r2SCAN+SOC gives NbMoIr2Al4 (space group P-4m2, #115) an average volume per atom of 15.1 Å^3/atom.

BEEF-vdW gives In2GaAlN4 (space group P3m1, #156) a theoretical direct band gap of 0.441 eV.

PET-MAD-S 1.6+D3(BJ) (machine-learned potential) predicts that LiGaTe2 (space group P-4m2, #115) has a bulk modulus B of 32 GPa.

r2SCAN predicts that TiW3 (space group Immm, #71) has an intrinsic resistivity at 300 K of 11.3 μΩ·cm.

LDA gives NaPdO6Br (space group P312, #149) a VRH shear modulus G of 39.95 GPa, a VRH Young's modulus of 101.9 GPa, a C11 of 240.0 GPa, a C12 of 108.9 GPa and a C13 of 30.01 GPa.

GAM gives MgCuZnCdSe4 (space group I-4) a density of states N(E) averaged over approximately E_F ± 0.2 eV of 0.818 states/eV per atom.

HSE06 predicts that Al2BiSbO8 (space group Immm, #71) has a theoretical band gap E_g of 2.30 eV.

PBEsol predicts that Ga7As6N (space group I-4m2, #119) has an average volume per atom of 20.7 Å^3/atom.

r2SCAN+D3(BJ)-ATM+SOC gives HfPd2Ag (space group P4/mmm, #123) a formation energy of -0.43 eV atom⁻¹.

GAM predicts that Ag2GeTe2S (space group Cmc2_1, #36) (at 1 GPa) has an average volume per atom of 30.2 Å^3/atom.

PBEsol predicts that LaPtGa3 (space group I4mm, #107) has an average volume per atom of 19.6 Å^3/atom.

PET-OMat-S (machine-learned potential) gives LaNiBi (space group F-43m) (+3.6% shear strain between [001] and [110]) (remark: without LO-TO splitting) a highest Γ-point phonon frequency of 133 cm⁻¹.